Computed values

compound & case & functional & remark & formation energy E$_{f}$ with respect to gaseous CH$_{4}$, H$_{2}$O and H$_{2}$ [eV] \\
\hline
CH$_{3}$CHOH adsorbed on Ru(0001) precovered with hexafluoroacetylacetonate at 1.3 per nm² & 1.59 nm² cell, hfac: hexafluoroacetylacetonate & RPBE//rev-vdW-DF2 & the same calculation in rev-vdW-DF2 missed its lab check on clean surfaces & 2.38 \\